Calculated properties

Hf3B2N (P-3m1, No. 164) (-1.2% axial strain in the [0001] direction) was studied in AM05, where its N(E) within ~0.2 eV of EF equals 0.255 states/eV per atom.
ScRu2BP (Cmcm, No. 63) (with the lattice vectors of YRu2BP) was studied in HSE06, where its calculated band gap equals 0.00 eV.
CoPd2Zn (P4mm, No. 99) was studied in HSE06 (remark: doubtful), where its cell volume per atom equals 14.3 Å³/atom.
Within PBEsol, PdTe5 (Cmmm, No. 65) is found to have a ρ_calc of 7.235 g/cm^3, an avg. NN distance rNN of 2.839 Å, a lattice parameter a of 4.050 Å, a b of 14.26 Å, a unit-cell parameter c of 5.918 Å and an average distance from the Pd site to its 6 nearest neighbors of 2.785 Å.
Within PBEsol, La3Ni2Sn7 (Cmmm, No. 65) (-1.6% axial strain in the [010] direction) (remark: doubtful) is found to have an E_strained − E_unstrained of 2.489 meV atom⁻¹.
Within rev-vdW-DF2, SnTeSe (P-3m1, No. 164) is found to have a lattice parameter a of 4.056 Å, a unit-cell parameter c of 23.57 Å, a ρ_calc of 6.434 g/cm^3 and an avg. NN distance rNN of 2.898 Å.
Within HSE06, Sc2Ir2Al (Immm) is found to have a N(E) within ~0.2 eV of EF of 0.319 states/eV per atom.
AgCl (R3m) was studied in MACE-MPA-0 (machine-learned potential), where its Hill shear modulus equals 2.62 GPa, its Young's modulus (Voigt–Reuss–Hill average) equals 7.65 GPa, its c11 equals 35.48 GPa, its c12 equals 30.20 GPa, its c13 equals 27.97 GPa and its c33 equals 38.10 GPa. Experiment gives AgCl (Fm-3m) a Young's modulus of 19.99 GPa (single crystal). Experiment gives AgCl (rock salt, Fm-3m) a shear modulus of 8.1 GPa (300 K, Hill average of single-crystal constants, ultrasonic pulse).
Ir4Al5Ge (Cmmm, No. 65) was studied in PET-OMAD-S (machine-learned potential) (remark: without LO-TO splitting), where its maximum zone-center phonon frequency (no LO-TO splitting) equals 400 cm^-1.
Within GFN1-xTB (tight binding), InAl4NAs4 (R3m, No. 160) is found to have a cell volume per atom of 20.6 Å³/atom.
Within DD-r2SCANH, C4H8I4Sn (P-421c, No. 114) is found to have a calculated band gap of 5.59 eV.
Within MS-PBEl, FeCoPd6 (P4/mmm, No. 123) is found to have a N(E) within ~0.2 eV of EF of 0.760 states/eV per atom, a spin polarisation near the Fermi level of -32.96 % and a largest on-site spin moment of 3.410 Bohr magnetons.